{"compound": "B2 OsSi", "system": "(110) face", "method": "PBE", "surface energy [J/m²]": 1.77}
{"compound": "rhombohedral C2 Nb1 Zr1", "space_group": "R-3m", "method": "r²SCAN", "density [g/cm³]": 7.16, "energy above competing phases [meV/atom]": -4, "cohesive energy [eV/atom]": 7.68, "states at Fermi level [per eV per atom]": 0.31}
{"compound": "10^18.82 cm⁻³ Zn-doped GaSb from growth at 400 °C and anion share 0.7", "method": "HSE (33% exact exchange) defect energies in mass action", "log10 of the holes per cm³": 18.82, "log10 of the solubility per cm³": 20.28, "supersaturation [eV]": -0.525}
{"compound": "tetragonal Al8 Cu4 Sm1", "space_group": "I4/mmm", "method": "BEEF-vdW", "formation energy [eV per atom]": -0.31}